Simulation summary

We ran PBEsol on vanadium replacing Ge in orthorhombic zinc germanium dinitride [Pna2<sub>1</sub>] (substitution level 1/8) and found that its substitutional energy is -0.61 eV.
When As replacing N in SbN<sub>2</sub>F<sub>5</sub> [Immm] (substitution level 1/8) is calculated with r²SCAN+D3(BJ)-ATM, the substitutional energy is 2.86 eV.
We ran r²SCAN+SOC on Cd replacing Au in CaPdAu [C2/m] (substitution level 1/12) (remark: doubtful: it includes the strain energy of another functional's geometry) and found that its substitutional energy is 0.53 eV.
We ran vdW-DF-cx on Ni substituting for Rh (site 1 of 2) in Ti6Rh7Al16 [Fm-3m] (1 in 7) (remark: doubtful: it includes the strain energy of another functional's geometry) and found that its substitutional energy is 0.46 eV.
When Sb substituting for Te (next to 4 Hg) in MgCd2Hg2Te5 [F222] (1 in 15) is calculated with PBEsol, the substitutional energy is 0.99 eV.
We ran PBEsol on Cd replacing Bi in Pd<sub>9</sub>Al<sub>2</sub>Bi [P4/mmm] (substitution level 1/4) and found that its substitutional energy is -0.03 eV.
When Sb substituting for S (site 4 of 5) in Cd2Zn5S5Se2 [R3m] (1 in 15) is calculated with r²SCAN+D3(BJ)-ATM, the substitutional energy is 3.35 eV.
When Pb replacing Mg in MgSc<sub>3</sub>Au<sub>2</sub> [Pmc2<sub>1</sub>] (substitution level 1/4) is calculated with r2SCAN, the substitutional energy is 0.10 eV.
When Si replacing Pt (4-fold site) in Pd<sub>3</sub>Pt<sub>2</sub>NiGe<sub>3</sub> [Pm] (substitution level 1/8) is calculated with r²SCAN+SOC (remark: doubtful: it includes the strain energy of another functional's geometry), the substitutional energy is 2.17 eV.
When Na substituting for Li (site 1 of 2) in hexagonal LiO [P63/mmc] (1 in 36) is calculated with r²SCAN+rVV10, the substitutional energy is 0.90 eV.
We ran LDA on Se replacing S (site 1 of 3) in β-diindium trisulfide (substitution level 1/24) (remark: doubtful: it includes the strain energy of another functional's geometry) and found that its substitutional energy is 0.47 eV.
We ran HSE06 on Pd replacing Co (site 2 of 4) in Zr<sub>3</sub>Co<sub>8</sub>In [P3m1] (substitution level 1/24) (remark: doubtful: it includes the strain energy of another functional's geometry) and found that its substitutional energy is -0.99 eV.
When Ti substituting for Nb in Ta5NbRh2 [P-4m2] (1 in 4) is calculated with AM05 (remark: doubtful: it includes the strain energy of another functional's geometry), the substitutional energy is -0.36 eV.
When Sr replacing La in La<sub>2</sub>YLuO<sub>6</sub> [P2<sub>1</sub>/c] (substitution level 1/8) is calculated with r2SCAN, the substitutional energy is 3.84 eV.
When S replacing P in ordered InP<sub>0.25</sub>As<sub>0.75</sub> [Pm] (substitution level 1/4) is calculated with rev-vdW-DF2 (remark: doubtful: it includes the strain energy of another functional's geometry), the substitutional energy is -0.47 eV.
We ran HSE06 on Cd replacing In (5-fold site) in CaAu<sub>2</sub>In<sub>2</sub> [P-1] (substitution level 1/12) and found that its substitutional energy is 0.14 eV.